According to hybrid DFT (HSE06), the (010) surface plane of ZrTiSiGe [Pm] (9.2 Å film) has a calculated electronic band gap of 0.00 eV.
According to DFT (PBEsol), the (100) surface plane of YTi2Ir2 [I4/mmm] (6.3 Å film) has a specific surface energy of 1.96 J/m^2.
According to DFT (r2SCAN), a neutral Ir vacancy (site 2 of 3) in MoIr2Co [Amm2] (32-atom cell) (remark: doubtful) has a total spin moment m_s of the cell of 10.16 μ_B.
According to hybrid DFT (HSE06), Ba3Sr [C2/m] (remark: doubtful: it includes the strain energy of another functional's geometry) has an E_f of 0.01 eV/atom.
At the rev-vdW-DF2 level, ZnCdSn2S2Cl4 [C2/m] shows a calculated electronic band gap of 2.23 eV.
According to DFT (PBEsol), Lu substituting for Zr (site 2 of 2) in Zr2Nb2WC5 [Cm] (1 in 6) has a density of states within about 0.4 eV of the Fermi energy of 0.309 states/eV per atom.
At the N12-SX level, the (10-11) surface plane of SrO [P63/mmc] (6.0 Å film) shows an ionization potential of 5.12 eV.
According to DFT (r2SCAN), CsRbF4 [Cmmm] has a mass density of 4.078 g cm⁻³, a mean NN distance of 2.216 Å, an average nearest-neighbor distance around Cs (CN = 2) of 2.629 Å and an average nearest-neighbor distance around Rb (CN = 2) of 2.642 Å.
According to PBEsol+DMFT, 3R-LiTiS2 has a largest long-lived d-shell local moment in the paramagnetic state of 0.367 μ_B and a largest unscreened (instantaneous) d-shell local moment of 1.544 μ_B.
At the TM level, the Te_Cu defect in 3R beta-CuCNS (1 in 8) shows a total spin moment m_s of the cell of 1 μ_B.
At the DFT (r2SCAN) level, ScGaAl2N4 [Pm] shows an E_f of -1.40 eV/atom.
At the PET-OMat-S (machine-learned potential) level, Ni3Cu2 [R-3m] shows a volume of 11.1 Å³/atom.
At the hybrid DFT (HSE06) level, SrIrZn2 [P63/mmc] (remark: doubtful: it includes the strain energy of another functional's geometry) shows an E_f of -0.28 eV/atom.
According to DFT (r2SCAN), the (010) surface plane of MgCd2SSe2 [Cmc21] (3.6 Å film) has a CBM depth below vacuum of 3.33 eV.
According to DFT (PBEsol), the (001) surface plane of Ni3Sn [Pmmn] (13.5 Å film) has a vacuum work function of 4.73 eV.
At the hybrid DFT (HSE06) level, a neutral Al interstitial in La14InAl [P4/mmm] (32-atom cell, from the pure elements) (remark: doubtful: it includes the strain energy of another functional's geometry) shows an E_f of -0.60 eV.
According to HSEsol, the (11-20) surface plane of CaMgAu2 [R-3m] (9.3 Å film) (remark: doubtful: it includes the strain energy of another functional's geometry) has a specific surface energy of 0.92 J/m^2.
According to DFT (r2SCAN), a neutral Ge-on-Co antisite in Fe6CoGe [P4/mmm] (32-atom cell) has a density of states within about 0.4 eV of the Fermi energy of 0.600 states/eV per atom, a spin polarization near the Fermi level of -43.73 %, a total spin moment m_s of the cell of 68.23 μ_B and a highest spin moment of any atom of 2.816 μ_B.
At the HSEsol level, the Fe_Pt defect in a sheet of PtS2 (8.33% Fe) (remark: doubtful) shows an ionization potential of 6.91 eV.
According to rVV10, the Nb_W⁰ defect in TiW2NbSe8 [P-6m2] (36-atom cell) has a density of states within about 0.4 eV of the Fermi energy of 0.495 states/eV per atom.
According to DFT (r2SCAN), the Cd_Pd defect in Ba2SrPd [Immm] (11.1% Cd) has a density of states within about 0.4 eV of the Fermi energy of 0.845 states/eV per atom.
At the DFT-LDA level, Zn4Ge4Te3Se [P3m1] shows a volume of 20.8 Å³/atom.
According to DFT (PBEsol), the Cu_Al⁰ defect in Pt2Cu2Al [R-3m] (35-atom cell, from the pure elements) has an E_f of -0.05 eV.
At the DFT (r2SCAN) level, the (101) surface plane of ScNi2Cu4 [I4/mmm] (11.2 Å film) shows a specific surface energy of 1.95 J/m^2.